Computed values

Crystal	Space group	Theory	Energy of formation [eV per atom]
Nb₄GaO₈	F-43m	TM	-2.23